Simulation summary

| Crystal | Space group | Functional | Remark | Mixing energy relative to TaC and ZrC in the Fm-3m structure [meV atom⁻¹] |
|---|---|---|---|---|
| cubic ZrTa₃C₄ | Pm-3m, #221 | LAK | doubtful: it includes the strain energy of another functional's geometry | -5.374 |
| orthorhombic ZrTa₂C₃ | Immm, #71 | PET-OMAD-S (machine-learned potential) | - | -52.10 |